Calculated properties

Hf3ZrPt4Al2Bi2 (C2); PET-MAD-S 1.6 (machine-learned potential); transverse sound velocity vt of the polycrystalline aggregate: 1.979 km s⁻¹; Debye characteristic temperature from elastic data: 238.8 K
Ti2Mo2S7Te (P3m1), neutral Mo antisite on the Ti site (6-fold site), 36-atom simulation cell; HSE06+D3(BJ); electronic density of states near the Fermi level (within about 0.4 eV): 0.220 states/eV per atom; spin polarization around the Fermi energy: 44.08 %; largest on-site spin moment: 0.533 Bohr magnetons
Pb2CdSnSe4 (P2/m), Cu incorporated on the Cd sublattice, substituted fraction x = 1/4; DFT (r2SCAN) (remark: doubtful); ΔE_sub: 1.1 eV
PdNi6 (R-3m); DFT (PBEsol); electronic density of states near the Fermi level (within about 0.4 eV): 1.505 states/eV per atom; spin polarization around the Fermi energy: -65.00 %; largest on-site spin moment: 0.718 Bohr magnetons